Computed values

famatinite-type Cu3AsSe4, -0.8% uniaxial strain parallel to [001]
functional: DFT-HSE06
remark: doubtful
computed smallest valence-to-conduction band gap at the same k-point: 0.393 eV
expt.: unstrained Cu3AsSe4 (I-42m): band gap 0.88 eV (298 K)

Zn2SnTe2Se2 (P2, #3)
functional: PET-MAD-S 1.6 (machine-learned potential)
formation energy per atom: -0.51 eV atom⁻¹

Sc4As3Se (Pm-3m, #221)
functional: DFT (LDA)
K0: 101 GPa

ZrRuPdSi2 (I-4m2)
functional: DFT-HSE06
minimum optical phonon frequency ω_min at the Γ point (imaginary modes negative): 123.7 cm-1